[DFT (r2SCAN)] rhombohedral FeCoSi4 (space group R-3m), (01-12) surface: work function = 5.12 eV
[r2SCAN with the coupling to phonons] tetragonal Y2Mg3Ru (space group P4/mmm), spin-orbit: if heavy: Sommerfeld coefficient γ in r2SCAN, with any correction for spin-orbit coupling = 7.43 mJ/(mol K²)
[DFT (r2SCAN)] tetragonal WOs2Al3Ge2 (space group P4/mmm): shear modulus = 138 GPa, Young's modulus = 341 GPa
[DFT (r2SCAN)] alpha-GdB3O6, temperature: 300: share of the heat-carrying phonons' scattering that is by four-phonon collisions at 300 K by the Boltzmann equation in r2SCAN = 11.8 %, free path beyond which half of the heat is carried at 300 K by the Boltzmann equation in r2SCAN = 4.4 nm
[r2SCAN+rVV10] Cs4HgCdSn2 (space group Pmma), (010) surface, another cut (remark: may be polar): surface energy = 0.40 J/m2
[hybrid DFT (HSE06)] cubic Nd2Sn2O7 (space group Fd-3m) (remark: 4f levels left out): computed least direct gap = 4.44 eV; vs expt.: band gap 3.5 eV (pyrochlore)
[r2SCAN+rVV10 with independent particles and HSE06's gap, at long wavelengths] K2Cu2SeS (space group P-6m2): long-wave birefringence by independent particles = 0.463, long-wave refractive index by independent particles = 2.34
[r2SCAN+U] Mg3WO5 (space group P-1), no spin: computed least direct gap = 1.07 eV
[DFT (r2SCAN)] Cu14ZnSi4 (space group I-42d): density = 7.90 g/cm³, energy above competing phases = 16 meV/atom, cohesive energy = 4.00 eV/atom, states at Fermi level = 0.19 per eV per atom
[r2SCAN+rVV10 with independent particles and G0W0's gap, at long wavelengths] rhombohedral PbZrO3 (space group R3c), gap: G0W0, wavelength: 589, thickness: 500: long-wave refractive index by independent particles = 2.28, long-wave birefringence by independent particles = 0.028; vs expt.: PbZrO3 (Pbam): refractive index 2.16 (at 589 nm, least principal value)
[r2SCAN+rVV10] rhombohedral TlNbI3Br3 (space group R3), (10-14) surface: surface energy = 0.15 J/m2
[r2SCAN+rVV10] orthorhombic RaBaCe2As4 (space group Imma): density = 6.24 g/cm³, energy above competing phases = 49 meV/atom, cohesive energy = 4.53 eV/atom